{"formula": "CsSrSbBr₆(11-20) surface", "sg": "P312, #149", "case": "11.4 Å film", "xc": "HSE", "surface energy [J m-2]": 0.14}
{"formula": "TaNb₂W₂Mo(010) surface", "sg": "Amm2, #38", "case": "9.0 Å film", "xc": "r²SCAN", "surface energy [J m-2]": 2.87}
{"formula": "Hg2Zn3S4Se", "sg": "I-4m2", "case": "(100) surface, 5.9 Å film", "xc": "HSE", "surface energy [J m-2]": 0.37}
{"formula": "HfZrBiSb(11-20) surface", "sg": "P-3m1, #164", "case": "4.1 Å film", "xc": "HSE12s", "remark": "doubtful: it includes the strain energy of another functional's geometry", "surface energy [J m-2]": 0.75}
{"formula": "Ca₂YAg(110) surface", "sg": "P4mm, #99", "case": "7.7 Å film", "xc": "optB88-vdW", "remark": "doubtful: it includes the strain energy of another functional's geometry", "surface energy [J m-2]": 0.69}
{"formula": "In₂Al₂AsSb₃(11-20) surface", "sg": "P3m1, #156", "case": "6.6 Å film", "xc": "GGA-PBEsol", "surface energy [J m-2]": 0.50}
{"formula": "Mg₅Zn(11-20) surface", "sg": "P-6m2, #187", "case": "6.3 Å film", "xc": "GGA-PBEsol", "surface energy [J m-2]": 0.78}
{"formula": "Sc₃Pd₂Ni(10-10) surface", "sg": "P-3m1, #164", "case": "11.8 Å film", "xc": "r²SCAN", "surface energy [J m-2]": 1.49}
{"formula": "Rb₄BeP₂(11-20) surface", "sg": "R-3m, #166", "case": "11.5 Å film", "xc": "HSE", "surface energy [J m-2]": 0.28}
{"formula": "Au₃In₂Bi₂(001) surface", "sg": "C2/m, #12", "case": "11.5 Å film", "xc": "HSE12s", "remark": "doubtful: it includes the strain energy of another functional's geometry", "surface energy [J m-2]": 0.24}
{"formula": "YbPt₃(111) surface", "sg": "Pm-3m, #221", "case": "7.0 Å film", "xc": "GGA-PBEsol", "surface energy [J m-2]": 1.66}
{"formula": "MgCdO₂(100) surface", "sg": "Pmmn, #59", "case": "9.4 Å film", "xc": "GGA-PBEsol", "surface energy [J m-2]": 1.66}